Simulation summary

HSE06-D3(BJ)//r2SCAN+rVV10 run on amorphous SiO2 with 4.1 F per nm², etch step (*O)3SiF + CHF3(g) → (*O)2SiF2 + *OCHF2 (CHF3 breaking the Si-O back bond), at the Si that starts bonded to F at 1.56, O at 1.61, O at 1.62 and O at 1.64 Å, whose 1.64 Å bond breaks, 1.45 nm² cell (remark: not checked against measurements; one patch of a glass that a learned potential made; one site of one small amorphous model; the surface is metastable, as it has a lower form) finished: pre-reaction adsorption energy (negative = favorable) = -0.31 eV, energy of reaction (infinitely separated reactants to product) = -1.26 eV, reaction energy at the most favourable site found (product relative to separated reactants) = -1.32 eV
r2SCAN on HSE06 geometries run on alpha-alumina, complex formed by a Ge substitutional on Al and a Ge substitutional on Al (Ge_Al–Ge_Al), charge -1, spin 1/2, about C1 symmetry, nucleus: O with 3 Al at 1.81 to 1.97 Å and 1 Ge at 1.97 Å, 1.97 Å from the atom with the most spin (remark: this charge is never the stable one) finished: ¹⁷O NQCC = 2.33 MHz, spin-up minus spin-down electron count in the atom's Voronoi cell = 0.109 electrons
HSE06 ΔSCF on r2SCAN+rVV10 geometries run on hydroxylated monoclinic HfO2(-111), with 2.3 terminal OH and 2.3 bridging OH per nm², C atom (bonded to 3 H and C; one of 3 alike) of intact adsorbed tBuOH, coverage 0.76 per nm² (remark: its lab check passed, but had no case like this) finished: EB(C 1s) (adsorbate-free surface E_vac = 0, calibrated to one experimental line) = 290.01 eV
HSE06 on r2SCAN geometries run on amorphous In-Ga oxide (In:Ga = 1:1), In atom (bonded to 4 O and 1 H; to 5 O without the defect; 2.03 Å from the defect) at an O vacancy with one H 4.3 Å away (charge -1; as H on metal; the missing O was bonded to 1 In and 2 Ga; the metals nearest to the vacant site are Ga at 1.6 Å, Ga at 1.7 Å, In at 1.8 Å, Ga at 2.7 Å and Ga at 4.2 Å) (remark: such values missed their lab check, which had only other elements; a learned potential made the glass; metals trap two of the electrons, and in HSE06 such forms are almost never as stable as charge +1; the sign means little, as η is near 1) finished: ¹¹⁵In quadrupolar coupling constant C_Q = 113 MHz
transition-state theory on HSE06-D3(BJ)//r2SCAN+rVV10 with a ωB97M-V cluster correction run on hydrogen-passivated silicon (111) surface, reaction SnCl2(g) + H* → SnHCl2* (insertion in a surface bond) at a surface Si atom, 1.15 nm² supercell (remark: not checked against measurements) finished: base-10 log of the elementary-step rate constant, in s⁻¹, from the adsorbed initial state at 800 °C = 4.9, base-10 log of the elementary-step rate constant, in s⁻¹, from the adsorbed initial state at 1000 °C = 6.1